{"compound": "intermediate minimum on the reaction profile for Si–O scission by H2PO4⁻ in the water-solvated SiO2 model cluster Si(OSiH3)3-OH", "system": "3 further explicit waters, etchant at 1 mol/L, associative path; at this point: adduct", "method": "ωB97M-V/SMD//B3LYP-D4", "Wiberg bond order between the central Si and the leaving O": 0.65, "partial charge on the central Si from IAO population analysis [e]": 1.86, "IAO charge on the leaving O [e]": -0.84}
{"compound": "intermediate in the aqueous cleavage of the Si-O bond of SiH2(OH)-OSiH3 (a cluster model of hydrogen silsesquioxane) by acid hydrolysis with H3O⁺", "system": "3 further explicit waters, etchant at 1 mol/L, associative path; at this point: adduct", "method": "ωB97M-V/SMD//B3LYP-D4", "Wiberg bond order between the central Si and the leaving O": 0.39, "partial charge on the central Si from IAO population analysis [e]": 1.35, "IAO charge on the leaving O [e]": -0.85}
{"compound": "fourth transition state in the aqueous cleavage of the Si-O bond of SiF3-OSi(OH)3 (a cluster model of SiO2) by HF2⁻ with NH4⁺", "system": "3 further explicit waters, etchant at 1 mol/L, its parts already together, associative path; at this point: Si-O breaks", "method": "ωB97M-V/SMD//B3LYP-D4", "Wiberg bond order between the central Si and the leaving O": 0.03, "partial charge on the central Si from IAO population analysis [e]": 2.09, "IAO charge on the leaving O [e]": -0.92}
{"compound": "first transition state in the aqueous cleavage of the Si-O bond of Si(OH)3-OAl(OH)3⁻ (a cluster model of a silicate of Al) by OH⁻", "system": "3 further explicit waters, etchant at 1 mol/L, associative path; at this point: Si-O forms", "method": "ωB97M-V/SMD//B3LYP-D4", "remark": "continuum solvation is poor at so high a charge", "Wiberg bond order between the central Si and the leaving O": 0.79, "partial charge on the central Si from IAO population analysis [e]": 1.88, "IAO charge on the leaving O [e]": -1.07, "Wiberg bond order (WBO) of the forming silicon–oxygen bond": 0.23}
{"compound": "the intermediate in the aqueous cleavage of the Si-O bond of Si(OH)2F-OSiH3 (a cluster model of SiO2) by HO2⁻ (keeping its O-O bond)", "system": "3 further explicit waters, etchant at 1 mol/L, associative path; at this point: adduct", "method": "ωB97M-V/SMD//B3LYP-D4", "Wiberg bond order between the central Si and the leaving O": 0.65, "partial charge on the central Si from IAO population analysis [e]": 1.90, "IAO charge on the leaving O [e]": -1.03}
{"compound": "SiO2 model cluster Si(OH)3-OSiH3 at the second transition state of its silicon–oxygen bond scission by HF in aqueous medium", "system": "3 further explicit waters, etchant at 1 mol/L, associative path; at this point: H transfer", "method": "ωB97M-V/SMD//B3LYP-D4", "Wiberg bond order between the central Si and the leaving O": 0.44, "partial charge on the central Si from IAO population analysis [e]": 1.92, "IAO charge on the leaving O [e]": -0.92}
{"compound": "the intermediate in the aqueous cleavage of the Si-O bond of SiH2(OH)-OSiH3 (a cluster model of hydrogen silsesquioxane) by water (helped by H3PO4)", "system": "3 further explicit waters, etchant at 1 mol/L, associative path; at this point: adduct", "method": "ωB97M-V/SMD//B3LYP-D4", "Wiberg bond order between the central Si and the leaving O": 0.60, "partial charge on the central Si from IAO population analysis [e]": 1.34, "IAO charge on the leaving O [e]": -1.02}
{"compound": "second transition state in the aqueous cleavage of the Si-O bond of Si(OH)3-OSi(OH)3 (a cluster model of SiO2) by HF with H3PO4", "system": "3 further explicit waters, etchant at 1 mol/L, its parts already together, associative path; at this point: H transfer", "method": "ωB97M-V/SMD//B3LYP-D4", "Wiberg bond order between the central Si and the leaving O": 0.42, "partial charge on the central Si from IAO population analysis [e]": 1.93, "IAO charge on the leaving O [e]": -0.91}